## Rb2CdBr2F2 (I4/mmm)
HSE06 results
computed band gap: 4.64 eV

## magnesium indium sulfide (MgIn<sub>2</sub>S<sub>4</sub>) (Pnma)
HSE06 results
computed band gap: 2.74 eV

## LiNaSc<sub>2</sub>Te<sub>4</sub> (P-3m1)
DD-r2SCANH with spin-orbit coupling results
computed band gap: 1.13 eV

## bismuth arsenate (BiAsO<sub>4</sub>) (I4<sub>1</sub>/amd)
DD-RSH-CAM with spin-orbit coupling results
computed band gap: 5.09 eV

## Mo<sub>3</sub>O<sub>12</sub>Tl<sub>2</sub>Zn<sub>2</sub> (P2<sub>1</sub>3)
HSE06 results
computed band gap: 5.14 eV

## InSbSe (P3m1)
r2SCAN+rVV10 results
computed band gap: 0.12 eV

## Zr20SnSb12N3 (P-31m)
r2SCAN results
computed band gap: 0.00 eV

## Cd<sub>3</sub>HgNb<sub>4</sub>O<sub>14</sub> (C2)
HSE06 results
computed band gap: 3.10 eV

## Ba8V15TcO40(SeO3)8 (Pm)
HSE06 results
computed band gap: 1.71 eV

## BiIn2O3F3 (P21/c)
r2SCAN results
computed band gap: 2.67 eV

## CdAl2SiP4 (I-4)
DD-r2SCANH with spin-orbit coupling results
computed band gap: 2.23 eV

## LiCu4Mg9BeAl5Te20 (I-4)
HSE06 results
computed band gap: 2.58 eV

## K<sub>2</sub>O<sub>12</sub>Pb<sub>2</sub>S<sub>3</sub> (I2<sub>1</sub>3)
HSE06 results
computed band gap: 5.93 eV

## C<sub>5</sub>Sc<sub>4</sub>Zr<sub>2</sub> (C2/m)
r2SCAN results
computed band gap: 0.00 eV

## K2NiF4-type dicalcium silicate
r2SCAN results
computed band gap: 4.92 eV

## LiO<sub>12</sub>Ta<sub>7</sub> (P-31m)
r2SCAN results
computed band gap: 0.25 eV

## Mg2ZnBeTe4 (I-4)
HSE06 results
computed band gap: 3.10 eV

## ClCu<sub>2</sub>HLa<sub>4</sub>PdSi<sub>3</sub> (R3m)
r2SCAN results
computed band gap: 0.00 eV

## Li<sub>2</sub>O<sub>7</sub>Sn<sub>3</sub> (P-1)
G0W0 with spin-orbit coupling results
computed band gap: 4.73 eV

## As<sub>2</sub>SnSr (R-3m)
HSE06 results
computed band gap: 0.00 eV

## S<sub>31</sub>Si<sub>16</sub> (P1)
HSE06 results
computed band gap: 3.14 eV

## F<sub>2</sub>HInK<sub>2</sub>S<sub>2</sub> (C222<sub>1</sub>)
an optimally tuned hybrid with spin-orbit coupling results
computed band gap: 4.08 eV

## Na18AuV5Cl36 (P2/m)
HSE06 results
computed band gap: 2.16 eV

## Ag beta-alumina (AgAl<sub>11</sub>O<sub>17</sub>)
HSE06 results
computed band gap: 5.12 eV